DFT results

With DD-RSH-CAM, we obtain for Cl on N's site in GaAl7N8 (Cm) (an ordered alloy, on the 4b site with 3 Al + 1 Ga neighbours at a mean 1.90 Å) an emission linewidth at room temperature for hole capture by the +1 charge state of 0.75 eV. Calculations on Ir-site Cu impurity at the 60° dislocation (b = 1/2⟨110⟩) in Ir (iridium) (Fm-3m) (Burgers vector 1/2⟨110⟩, line along ⟨110⟩, glide plane (111), one defect per 8.1 Å of line) with GGA-PBEsol (remark: the same calculation in r2SCAN missed its lab check in other metals) yield a dislocation binding energy Eb (Eb > 0 means attraction) of 0.59 eV. With LAK on r2SCAN geometries, we obtain for InGaZnO4 (R3m) with Se on 2.78% of the O sites (1.4×10²¹ cm⁻³) (crystal with Ga and Zn in separate layers, periodic array of neutral dopants, site beside 1 Ga and 3 Zn, at the undoped r2SCAN lattice, site symmetry m, no spin-orbit coupling) (remark: not checked against measurements; another form is close in energy, and other methods may prefer it) a change in CBM energy due to doping, with the host atom cores as reference of 0.096 eV, a CBM spectral weight of 96 % and a projection of the CBM state onto Se of 1.2 %. With rev-vdW-DF2, we obtain for the CH3O adlayer on the Si-terminated C54 TiSi2(111) surface (1.36 nm² cell) (remark: the surface itself rearranges; may be far too high, as forms that rebuild the surface were set aside) a work function at a coverage of 11.7 per nm² of 2.70 eV and a layer-averaged Bader charge of the adsorbates at a surface density of 11.7 nm⁻² of -0.83 e. Calculations on gaseous Ta(SiH3)F4⁻ (doublet, anion of: tetrafluoro(silyl)tantalum) with ωB97X-D3(BJ) yield a zero-point vibrational energy of 0.845 eV. With r²SCAN, we obtain for an O atom (neighbours Zn at 1.98 Å (which has 4 O), Zn at 2.18 Å (4 O), In at 2.21 Å (6 O), In at 2.25 Å (6 O); 1.75 Å from the defect) at an O vacancy holding one H (charge +1; as H on metal; the missing O was bonded to 1 In, 1 Ga and 2 Zn; nearest metals Ga at 1.9 Å, Zn at 2.0 Å, In at 2.1 Å, Zn at 2.6 Å and Ga at 3.5 Å) in amorphous InGaZnO4 (cooled at 270 K/ps) (remark: such values missed their lab check; a learned potential made the glass) a ¹⁷O quadrupolar coupling constant C_Q of -3.58 MHz and an EFG tensor asymmetry of 0.49. With RPBE//r2SCAN+rVV10, we obtain for the reaction OH(surface) + 1/2 F2(g) → F(surface) + 1/2 O2(g) + 1/2 H2(g) on α-cristobalite SiO2(101) with a single-silanol density of 4.9 nm⁻², after 4.9 nm⁻² of OH were swapped for F (1.63 nm² cell) (remark: not checked against measurements) an avg. reaction energy, zero to current coverage of -0.73 eV. With PBE0-D3(BJ)//ωB97X-D3(BJ), we obtain for the O-loss channel forming MoHCl⁻ in DEA to gaseous Mo(O)HCl (remark: not checked against measurements) a minimum energy thermochemically required for the reaction at 0 K of 4.63 eV. With r2SCAN-D4//ωB97X-D3(BJ), we obtain for the gas-phase dissociative electron attachment e⁻ + TaCl5(SMe2) → TaCl5⁻ + Me2S (remark: not checked against measurements) a minimum energy thermochemically required for the reaction at 0 K of -1.44 eV. Calculations on CH3CH on δ-Ni2Si(100), Ni-terminated, in the b < a < c axis setting with rev-vdW-DF2 yield a Bader net charge Q_ads of -0.75 e, an adsorption-induced work function shift Δφ for a surface area of 1.05 nm² per adsorbate of -0.22 eV and a highest-frequency harmonic mode of the adsorbate of 2984 cm-1. Calculations on the appearance of H⁺ from gaseous CH2FCHF2 under electron impact (co-products: CH2FCF2 + 2 e⁻) (parent molecule: 1,1,2-trifluoroethane) with B2GP-PLYP-D3(BJ)//ωB97X-D3(BJ) (remark: this method's mean absolute error is over its lab check's limit) yield a minimum energy thermochemically required for the reaction at 0 K of 17.79 eV. Calculations on gaseous GaCl2⁺ (singlet, cation of: gallium dichloride) with ωB97X-D3(BJ) yield a Ga Hirshfeld charge of 0.89 e and a partial charge per Cl atom (Hirshfeld) of 0.06 e. Calculations on B_{i} diffusion in RhSi (rhodium silicide) (Pnma) with RPBE on rescaled r2SCAN geometries (remark: not checked against measurements) yield an activation energy for migration along [100] neglecting zero-point energy of 0.85 eV and a diffusion barrier along [100] with r2SCAN zero-point correction of 0.85 eV. Calculations on an In atom (neighbours O at 2.09, 2.12, 2.14 and 2.20 Å; H at 1.85 Å; nearest metal Zn at 2.97 Å; 1.85 Å from the defect) at an O vacancy holding one H (charge +1; as H on metal; the missing O was bonded to 1 In, 1 Ga and 2 Zn; nearest metals Zn at 1.6 Å, In at 2.0 Å, Ga at 2.5 Å, Zn at 3.1 Å and Zn at 3.3 Å) in amorphous In-Ga-Zn oxide (In:Ga:Zn = 1:1:2) with HSE06 on r2SCAN geometries (remark: such values missed their lab check, which had only other elements; a learned potential made the glass; includes a lasting rearrangement of the glass) yield a nuclear quadrupole interaction constant C_Q(¹¹⁵In) of 154 MHz and an EFG tensor asymmetry of 0.61. Calculations on gaseous SF5⁻ (singlet, anion of: sulfur pentafluoride) with ωB97X-D3(BJ) yield a S Hirshfeld charge of 0.34 e, a minimum Hirshfeld charge on a single F atom of -0.29 e and a most positive Hirshfeld charge on a single F atom of -0.16 e. Calculations on the gas-phase reaction Ge(NMe2)4 + H2O → Ge(NMe2)3(OH) + HNMe2 with transition-state theory on PBE0-D3(BJ) (remark: not checked against measurements; the barrier from the reactants' complex may be much higher) yield a log10 of the pseudo-first-order rate coefficient (s⁻¹) at 200 °C under 100 Pa of the co-reactant of -4.9, a log10 of the pseudo-first-order rate coefficient (s⁻¹) at 300 °C under 100 Pa of the co-reactant of -3.6 and a log10 of the pseudo-first-order rate coefficient (s⁻¹) at 400 °C under 100 Pa of the co-reactant of -2.6. Calculations on an isolated 4.05 nm thick (110) slab of Cu (copper) (Fm-3m) (32 atomic layers) with RPBE on rescaled r2SCAN geometries (remark: this method missed its lab check on elements' work functions) yield a work function Φ of 4.17 eV. Calculations on [MoF(OH)(H2O)4]⁺(aq) (octahedral, quartet) with ωB97M-V/SMD//B3LYP-D4 with no outer waters yield a molybdenum–fluorine Wiberg bond order (WBO) of 0.54, a WBI of the Mo–O(hydroxide) bond of 0.67, a lowest Mo–OH2 Wiberg bond index of 0.26 and a largest Mo–water Wiberg bond order of 0.33. With PBEsol (partly with r2SCAN force constants) + T-matrix, we obtain for Au on Si's site in 4H-SiC (P63mc) (4H polytype, hexagonal (h) Si site, charge -1, 2 unpaired electrons) (remark: not checked against measurements; the defect's scattering is probably a little low; a weak resonance can come from the cell's size; leaves out scattering by the defect's spin or reorientation; from a small supercell, whose images affect the defect strongly; rough, as its distortion may be an artifact of one k-point; the force constants are rough; sensitive to a small gap between the defect's levels) a resonance frequency for phonon scattering of 2.3 THz. With r²SCAN, we obtain for GaAs:Te (F-43m, [Te] = 1.4×10²¹ cm⁻³, 6.25% of the As sublattice) (periodic array of neutral dopants, at the undoped r2SCAN lattice, no spin-orbit coupling) (remark: not checked against measurements) a penetration of the Fermi level into the rigid conduction band of the undoped host filled with as many electrons of 0.879 eV and a DOS(EF) of the pristine host under equivalent rigid-band electron doping of 7.6e+21 per eV per cm³. Calculations on wz-GaN with a cation-site Sc concentration of 50% ((0001) film at -2% biaxial strain, one quasi-random Ga24Sc24N48 cell, lowest unconstrained path found for polarization reversal in 48 formula units) with r2SCAN+rVV10 yield a V‡ per cation site of 25.48 Å^3, an axial ratio c/a at the transition state of 1.615 and a calculated VBM–CBM gap (at the transition state) of 2.85 eV. With harmonic transition-state theory on r2SCAN+rVV10//rev-vdW-DF2, we obtain for the NiSi2(111) surface reaction SiIN(C(CH3)(NCH(CH3)2))(CH(CH3)2) → iPr-amd + SiI (Si termination, all species adsorbed) (iPr-amd: N,N'-diisopropylacetamidinate) (remark: the same calculation in rev-vdW-DF2 missed its lab check on barriers; the surface itself rearranges; a lower path, on which other bonds change too, may exist) a log10 of the forward rate constant in s⁻¹ at 200 °C of 0.5, a log10 of the forward rate constant in s⁻¹ at 300 °C of 2.7, a log10 of the forward rate constant in s⁻¹ at 400 °C of 4.3 and a log10 of the reverse rate constant in s⁻¹ at 300 °C, per site at unit coverages of 1.1. With ωB97M-V//r2SCAN+rVV10 with a CCSD(T) cluster correction, we obtain for the reaction Cl* + SiH3Cl → H* + SiH2Cl2 on Si(100)-(2×1), with one Cl on each dimer atom (1.18 nm² cell) (remark: not checked against measurements) a reaction energy from the separated reactants to the adsorbed products of -0.40 eV, a ΔE_rxn (separated reactants → separated products) of -0.10 eV and an energy of desorption of the volatile product of 0.30 eV. Calculations on gaseous AlF(OH)⁻ (singlet, anion of: fluoro(hydroxo)aluminium) with ωB97X-D3(BJ) yield an Al Hirshfeld charge of -0.20 e, a F Hirshfeld charge of -0.41 e and a net Hirshfeld charge of the hydroxide ligand of -0.40 e. With RPBE-D3//r2SCAN+rVV10, we obtain for AlMe2(OiPr) adsorbed on hydroxylated bixbyite Y2O3(111), with 3.1 bridging OH per nm² (coverage 0.52 per nm², intact) (remark: not checked against measurements; counts from the monomer, though the vapour can be largely dimers) an E_ads (negative for stable adsorption) of -3.06 eV. Calculations on gaseous Sr(allyl)2 (name: bis(allyl)strontium) with PBE0-D3(BJ)//ωB97X-D3(BJ) (remark: not checked against measurements) yield an IE_v of 6.77 eV, an IP_ad of 6.42 eV, an adiabatic electron affinity Eea of 0.48 eV and a VDE of the anion of 0.70 eV. Calculations on the reaction Ni(CH2CHCH2)2* → Ni(CH2CHCH2)(CH2CHCH)* + H* on Ni(111) with harmonic transition-state theory on r2SCAN+rVV10//rev-vdW-DF2 (remark: the same calculation in rev-vdW-DF2 missed its lab check on barriers; it probably has a faster way to split) yield a log10 of the forward rate constant in s⁻¹ at 200 °C of 8.9, a log10 of the forward rate constant in s⁻¹ at 300 °C of 9.7, a log10 of the forward rate constant in s⁻¹ at 400 °C of 10.3, a log10 of the reverse rate constant in s⁻¹ at 300 °C, per site at unit coverages of 4.0 and a log10 of the reaction probability per gas-surface collision at 300 °C of 0.0. With PBE0-D3(BJ)/SMD//B3LYP-D4, we obtain for the aqueous cleavage of the Si-N bond of Si(NH2)3-NHSiH3 (a cluster model of silicon nitride) by NH2OH (by its O) (3 further explicit waters, etchant at 1 mol/L, associative path) (remark: this method missed its lab check; ωB97M-V's Si-N barriers are far below those from measured etch rates) a Gibbs free energy barrier at 25 °C (largest rise from the reactants or any preceding minimum) of 63.6 kJ/mol and a log10 of the per-bond transition state theory rate in s⁻¹ at 25 °C in 1 M etchant of 1.6. With r2SCAN+rVV10, we obtain for a free-standing (100) film of 4 cation layers cut from polar orthorhombic (Pca21) Hf0.5Zr0.5O2 (polar axis c, Hf and Zr in alternate planes, with 2 H2O taken up on each face per 26 Å² cell) (remark: not checked against measurements) an ECoN in cation layer 1 (numbered from the positive face of the polarization) of 6.8, an ECoN in cation layer 2 (numbered from the positive face of the polarization) of 6.8, an ECoN in cation layer 3 (numbered from the positive face of the polarization) of 6.7 and an ECoN in cation layer 4 (numbered from the positive face of the polarization) of 6.5. Calculations on polar orthorhombic (Pca21) HfO2 with Dy on 12.5% of the cation sites and compensating vacancies on 3.12% of the O sites (stress-free, one quasi-random Hf28Dy4O62 cell, uniform polarization reversal with the polar and spacer layers swapping roles) with HSE06 on r2SCAN+rVV10 geometries (remark: 4f levels left out) yield a calculated VBM–CBM gap (at the transition state) of 5.48 eV. Calculations on Ca2Ni12As7 (calcium nickel arsenide) (P-6) (r2SCAN structure) with r²SCAN yield a Fermi velocity averaged over the Fermi surface of 2.41 ×10⁵ m/s. With RPBE, we obtain for the hop of a single Zr impurity into an adjacent Rh vacancy in Rh (rhodium) (Fm-3m) (2.69 Å jump with fractional vector 0, 0.5, 0.5) (remark: not checked against measurements) a migration barrier of 0.81 eV.